When CeFe2Ge2 (space group I4/mmm, no. 139) is calculated with r2SCAN meta-GGA, the unscreened Drude plasma energy is 2.29 eV, the smallest principal Drude plasma energy ħω_p is 1.91 eV, the position of the lowest plasmon resonance is 16.01 eV, the solar absorptance of an opaque sample is 47 %, the VLT (10 nm film) is 29 % and the width of the energy range where the principal components of Re ε differ in sign is 0.00 eV.